Computed values

Compound; Symmetry; Case; Functional; Remark; Result
Fe-Co-Pd compound Fe₂CoPd; P4/mmm; -; DFT (PBE); -; "electronic density of states near the Fermi level (within about 0.2 eV) 0.729 states/eV per atom; mean carrier speed at the Fermi energy 3.308 10⁵ m/s; spin polarization near the Fermi level -60.09 %; polycrystalline shear modulus in the Voigt-Reuss-Hill approximation 72.24 GPa; Hill-averaged Young's modulus 190.4 GPa; C11 277.3 GPa"
ordered Hf₀.₅Zr₀.₅N(112̄0); P6̄m2; d_slab = 4.8 Å; r2SCAN meta-GGA; -; electronic density of states near the Fermi level (within about 0.2 eV) 0.634 states/eV per atom
AgSiF₆; P1̄; -; vdW-DF-cx; -; electronic density of states near the Fermi level (within about 0.2 eV) 0.750 states/eV per atom
GeSi₄C; P3m1; -; DFT (PBEsol); -; electronic density of states near the Fermi level (within about 0.2 eV) 0.134 states/eV per atom
ordered Ga₀.₅Al₀.₅(101̄0); R3̄m; d_slab = 6.7 Å; RPBE; doubtful; electronic density of states near the Fermi level (within about 0.2 eV) 0.340 states/eV per atom
ordered Hf₀.₅Ti₀.₅N(110); P4/mmm; d_slab = 8.8 Å; DFT (PBE); -; electronic density of states near the Fermi level (within about 0.2 eV) 0.499 states/eV per atom
W₄BO; I4̄m2; -; DFT (PBE); -; electronic density of states near the Fermi level (within about 0.2 eV) 0.457 states/eV per atom
CaFe₂PAs(100); I4mm; d_slab = 7.8 Å; DFT-LDA; doubtful; electronic density of states near the Fermi level (within about 0.2 eV) 1.138 states/eV per atom
WMo₂C₃ (tungsten molybdenum carbide); P6̄m2; (112̄0) face, d_slab = 7.2 Å; r2SCAN meta-GGA; doubtful; electronic density of states near the Fermi level (within about 0.2 eV) 0.362 states/eV per atom
Au-Cu-Sn compound AuCuSn₂; Imm2; (010) face, d_slab = 16.0 Å; PW91; -; electronic density of states near the Fermi level (within about 0.2 eV) 0.451 states/eV per atom
PtNiGe₂ (platinum nickel germanide); -; (010)-oriented film, ca. 11 Å thick, in the ordered crystal's own setting, outermost Ge sites occupied by Al; DFT (PBE); doubtful; electronic density of states near the Fermi level (within about 0.2 eV) 0.419 states/eV per atom
zirconium mononitride (ZrN); -; (101̄0)-oriented film, ~8 Å thick, outermost N replaced by P; DFT-LDA; -; electronic density of states near the Fermi level (within about 0.2 eV) 0.456 states/eV per atom